Computed values

| Formula | System | Theory | Remark | Initial-state O 1s binding-energy shift (relative to its element's mean in the defect-free film) [eV] | Initial-state O 1s binding-energy shift (relative to the same atom without the defect) [eV] |
|---|---|---|---|---|---|
| non-crystalline In-Ga oxide of metal composition In:Ga = 3:1 | O atom (bonded to 4 In; 2.86 Å from the defect) at an O vacancy holding one H (charge -1; as H on metal; the missing O was bonded to 2 In and 2 Ga; nearest metals Ga at 2.0 Å, In at 2.2 Å, In at 2.4 Å, Ga at 2.5 Å and Ga at 3.3 Å) | r2SCAN | not checked against measurements; a learned potential made the glass; it may ionize in a larger cell; metals trap two of the electrons, and in HSE06 such forms are almost never as stable as charge +1; includes a lasting rearrangement of the glass; without the cell's charged background, about 0.2 eV higher per unit of positive charge; with the core hole its sign may differ | 0.09 | -0.02 |
| a-In–Ga–Zn–O with cation ratio In:Ga:Zn = 1:2:1 | O atom (bonded to 3 Ga and 1 Zn; 3.90 Å from the defect) at interstitial H (charge -1; as a hydroxyl; nearest metals Zn at 2.3 Å, Ga at 2.4 Å, Zn at 2.9 Å, In at 2.9 Å and Ga at 3.0 Å) | r2SCAN | not checked against measurements; a learned potential made the glass; metals trap two of the electrons, and in HSE06 such forms are almost never as stable as charge +1; includes a lasting rearrangement of the glass; without the cell's charged background, about 0.2 eV higher per unit of positive charge; with the core hole its sign may differ | -0.51 | 0.04 |
| non-crystalline In-Zn oxide of metal composition In:Zn = 1:3 | O atom (bonded to 4 Zn; 3.11 Å from the defect) at an O vacancy (charge +2; the missing O was bonded to 2 In and 2 Zn; nearest metals In at 1.6 Å, Zn at 2.8 Å, In at 2.8 Å, Zn at 3.2 Å and Zn at 3.2 Å) | r2SCAN | not checked against measurements; a learned potential made the glass; includes a lasting rearrangement of the glass; without the cell's charged background, about 0.2 eV higher per unit of positive charge; with the core hole its sign may differ | 0.23 | -0.09 |
| amorphous InGaZnO4 | O atom (bonded to 2 Ga and 1 Zn; to 2 Ga and 2 Zn without the defect; 3.35 Å from the defect) at an O vacancy (charge +2; the missing O was bonded to 1 In, 1 Ga and 2 Zn; nearest metals Zn at 1.9 Å, Ga at 2.4 Å, Zn at 2.5 Å, In at 2.6 Å and Ga at 3.4 Å) | r2SCAN | not checked against measurements; a learned potential made the glass; includes a lasting rearrangement of the glass; without the cell's charged background, about 0.2 eV higher per unit of positive charge; with the core hole its sign may differ | -0.11 | -0.36 |
| a-In–Ga–Zn–O with cation ratio In:Ga:Zn = 1:1:4 | O atom (bonded to 4 Zn; 3.36 Å from the defect) at interstitial H (charge -1; as H on metal; nearest metals Zn at 1.7 Å, Zn at 1.8 Å, Zn at 2.4 Å, Zn at 2.6 Å and Zn at 2.6 Å) | r2SCAN | not checked against measurements; a learned potential made the glass; usually not the lowest form at this charge; without the cell's charged background, about 0.2 eV higher per unit of positive charge; with the core hole its sign may differ | 0.28 | -0.01 |
| non-crystalline In-Zn oxide of metal composition In:Zn = 1:1 | O atom (bonded to 4 In; 2.90 Å from the defect) at interstitial H (charge -1; as H on metal; nearest metals Zn at 1.7 Å, In at 1.9 Å, Zn at 2.5 Å, Zn at 3.2 Å and In at 3.3 Å) | r2SCAN | not checked against measurements; a learned potential made the glass; usually not the lowest form at this charge; without the cell's charged background, about 0.2 eV higher per unit of positive charge; with the core hole its sign may differ | -0.20 | -0.15 |
| amorphous Ga2O3 | O atom (bonded to 3 Ga; 2.68 Å from the defect) (the higher in shift of 2 such) at an O vacancy holding one H (charge -1; as H on metal; the missing O was bonded to 3 Ga; nearest metals Ga at 1.6 Å, Ga at 1.6 Å, Ga at 2.1 Å, Ga at 3.3 Å and Ga at 3.4 Å) | r2SCAN | not checked against measurements; a learned potential made the glass; metals trap two of the electrons, and in HSE06 such forms are almost never as stable as charge +1; without the cell's charged background, about 0.2 eV higher per unit of positive charge; with the core hole its sign may differ | 0.10 | -0.04 |
| a-In–Ga–Zn–O with cation ratio In:Ga:Zn = 5:1:3 | O atom (bonded to 3 In; 2.22 Å from the defect) at an O vacancy (charge +2; the missing O was bonded to 4 In; nearest metals In at 2.2 Å, In at 2.4 Å, In at 2.4 Å, In at 2.4 Å and Zn at 3.6 Å) | r2SCAN | not checked against measurements; a learned potential made the glass; without the cell's charged background, about 0.2 eV higher per unit of positive charge; with the core hole its sign may differ | 0.19 | 0.59 |
| amorphous In-Ga-Zn oxide (In:Ga:Zn = 4:1:1) | O atom (bonded to 3 In and 1 Ga; 3.37 Å from the defect) at an O vacancy (charge +2; the missing O was bonded to 3 In and 1 Zn; nearest metals In at 2.4 Å, In at 2.4 Å, In at 2.5 Å, Zn at 2.5 Å and Zn at 3.2 Å) | r2SCAN | not checked against measurements; a learned potential made the glass; without the cell's charged background, about 0.2 eV higher per unit of positive charge; with the core hole its sign may differ | 0.27 | 0.08 |
| amorphous In-Ga-Zn oxide (In:Ga:Zn = 2:2:1) | O atom (bonded to 3 Ga; 3.14 Å from the defect) at interstitial H (charge +1; as a hydroxyl; nearest metals Ga at 2.5 Å, In at 2.7 Å, Ga at 2.8 Å, Zn at 2.8 Å and In at 2.9 Å) | r2SCAN | not checked against measurements; a learned potential made the glass; without the cell's charged background, about 0.2 eV higher per unit of positive charge; with the core hole its sign may differ | 0.96 | 0.41 |
| amorphous Ga-Zn oxide (Ga:Zn = 2:1) | O atom (bonded to 4 Ga; 3.21 Å from the defect) at interstitial H (charge +1; as a hydroxyl; nearest metals Ga at 2.4 Å, Zn at 2.5 Å, Zn at 2.5 Å, Ga at 2.7 Å and Ga at 2.8 Å) | r2SCAN | not checked against measurements; a learned potential made the glass; without the cell's charged background, about 0.2 eV higher per unit of positive charge; with the core hole its sign may differ | 0.67 | 0.18 |
| a-In–Ga–Zn–O with cation ratio In:Ga:Zn = 3:1:2 | O atom (bonded to 2 In, 1 Ga and 1 Zn; 2.68 Å from the defect) at interstitial H (charge -1; as H on metal; nearest metals Zn at 1.8 Å, In at 1.9 Å, Zn at 2.5 Å, In at 2.7 Å and Ga at 3.3 Å) | r2SCAN | not checked against measurements; a learned potential made the glass; usually not the lowest form at this charge; includes a lasting rearrangement of the glass; without the cell's charged background, about 0.2 eV higher per unit of positive charge; with the core hole its sign may differ | -0.39 | -0.11 |
| non-crystalline In-Ga oxide of metal composition In:Ga = 2:1 | O atom (bonded to 3 In and 1 Ga; 3.87 Å from the defect) at an O vacancy (charge 0; the missing O was bonded to 4 In; nearest metals In at 1.9 Å, In at 2.1 Å, In at 2.2 Å, In at 2.6 Å and In at 3.6 Å) | r2SCAN | not checked against measurements; a learned potential made the glass; it may ionize in a larger cell; with the core hole its sign may differ | 0.61 | 0.04 |
| a-In–Ga–Zn–O with cation ratio In:Ga:Zn = 4:2:3 | O atom (bonded to 2 In, 1 Ga and 1 Zn; 2.83 Å from the defect) at an O vacancy holding two H (charge 0; as two H on metals; the missing O was bonded to 3 In; nearest metals In at 2.0 Å, In at 2.2 Å, In at 2.3 Å, Ga at 3.0 Å and Zn at 3.1 Å) | r2SCAN | not checked against measurements; a learned potential made the glass; with the core hole its sign may differ | -0.13 | -0.02 |
| a-In–Ga–Zn–O with cation ratio In:Ga:Zn = 1:1:2 | O atom (bonded to 2 Ga and 2 Zn; 2.89 Å from the defect) at interstitial H (charge -1; as H on metal; nearest metals Zn at 1.7 Å, In at 1.9 Å, Zn at 3.2 Å, Ga at 3.3 Å and Ga at 3.3 Å) | r2SCAN | not checked against measurements; a learned potential made the glass; usually not the lowest form at this charge; without the cell's charged background, about 0.2 eV higher per unit of positive charge; with the core hole its sign may differ | 0.65 | -0.06 |
| a-In–Ga–Zn–O with cation ratio In:Ga:Zn = 2:1:1 | O atom (bonded to 1 In, 1 Ga and 1 Zn; to 2 In, 1 Ga and 1 Zn without the defect; 3.12 Å from the defect) at interstitial H (charge -1; as a hydroxyl; nearest metals Ga at 2.4 Å, Ga at 2.7 Å, In at 2.7 Å, Ga at 2.8 Å and Ga at 3.1 Å) | r2SCAN | not checked against measurements; a learned potential made the glass; the structure isn't a minimum in HSE06; it may ionize in a larger cell; metals trap two of the electrons, and in HSE06 such forms are almost never as stable as charge +1; without the cell's charged background, about 0.2 eV higher per unit of positive charge; with the core hole its sign may differ | -0.28 | -0.89 |
| amorphous In-Ga oxide (In:Ga = 1:1) | O atom (bonded to 2 In and 1 Ga; 1.55 Å from the defect) at interstitial H (charge -1; as a hydroxyl; nearest metals Ga at 2.4 Å, Ga at 2.4 Å, Ga at 2.6 Å, In at 2.9 Å and In at 3.1 Å) | r2SCAN | not checked against measurements; a learned potential made the glass; it may ionize in a larger cell; metals trap two of the electrons, and in HSE06 such forms are almost never as stable as charge +1; includes a lasting rearrangement of the glass; without the cell's charged background, about 0.2 eV higher per unit of positive charge; with the core hole its sign may differ | 0.31 | 0.46 |
| amorphous In-Zn oxide (In:Zn = 5:1) | O atom (bonded to 3 In and 1 Zn; 2.78 Å from the defect) at an O vacancy holding one H (charge +1; as H on metal; the missing O was bonded to 4 In and 1 Zn; nearest metals Zn at 1.9 Å, In at 2.4 Å, In at 2.6 Å, In at 2.8 Å and In at 2.8 Å) | r2SCAN | not checked against measurements; a learned potential made the glass; without the cell's charged background, about 0.2 eV higher per unit of positive charge; with the core hole its sign may differ | 0.32 | 0.42 |
| a-In–Ga–Zn–O with cation ratio In:Ga:Zn = 1:3:2 | O atom (bonded to 2 In and 1 Ga; 3.11 Å from the defect) at interstitial H (charge +1; as a hydroxyl; nearest metals Ga at 2.3 Å, Zn at 2.7 Å, In at 2.7 Å, Ga at 2.9 Å and In at 2.9 Å) | r2SCAN | not checked against measurements; a learned potential made the glass; without the cell's charged background, about 0.2 eV higher per unit of positive charge; with the core hole its sign may differ | -0.19 | -0.05 |